TaAlSn in Imma; DFT (r2SCAN); mean distance from Al to its 15 nearest neighbours 3.534 Å